Compound; System; Theory; Remark; Result
InGaZnO4 in the amorphous state; "Ga atom (bonded to 4 O; 3.42 Å from the defect) at an O vacancy holding one H (charge +1; as H on metal; the missing O was bonded to 1 Ga and 2 Zn; nearest metals Zn at 1.9 Å, Zn at 2.1 Å, Ga at 2.1 Å, Zn at 2.8 Å and In at 3.3 Å)"; LAK on r²SCAN geometries; "such values missed their lab check; a learned potential made the glass; includes a lasting rearrangement of the glass"; ⁷¹Ga quadrupolar coupling constant C_Q -28.8 MHz
a-TiO2 with an OH site density of 4.1 sites/nm²; reaction O-H* + HfCp(OMe)3 → O-Hf(OMe)3* + CpH (HfCp(OMe)3 = (cyclopentadienyl)trimethoxohafnium), 1.46 nm² periodic slab, gas held at 10 Pa; transition-state theory on r²SCAN+rVV10; "this method missed its lab check on sticking probabilities; a higher saddle may lie on the way; one patch of a glass that a learned potential made; with estimated vibrations"; "common logarithm of the net per-site reaction rate in s⁻¹ at 150 °C, competition from other reactions ignored 0.9; common logarithm of the net per-site reaction rate in s⁻¹ at 250 °C, competition from other reactions ignored 3.1; common logarithm of the net per-site reaction rate in s⁻¹ at 350 °C, competition from other reactions ignored 3.1; common logarithm of the net per-site reaction rate in s⁻¹ at 450 °C, competition from other reactions ignored 1.7"